Calculated properties

- strontium peroxide (I4/mmm): DFT (r2SCAN) r2SCAN high-frequency relative permittivity 3.10
- thallium hexafluoroarsenate (R-3m): DFT (r2SCAN) r2SCAN high-frequency relative permittivity 2.33
- Li3Cu3V2O8 (Pm): DFT (r2SCAN) r2SCAN high-frequency relative permittivity 6.18
- RbAuF2 (I4/mcm): DFT (r2SCAN) r2SCAN high-frequency relative permittivity 3.13
- rhombohedral cesium lead trifluoride: DFT (r2SCAN) r2SCAN high-frequency relative permittivity 2.83
- lithium metagermanate (Cmc2_1): DFT (r2SCAN) r2SCAN high-frequency relative permittivity 2.86
- LiInS2 (Pna21): DFT (r2SCAN) r2SCAN high-frequency relative permittivity 4.59
- Li2MoO4 (I-42d): DFT (r2SCAN) r2SCAN high-frequency relative permittivity 2.88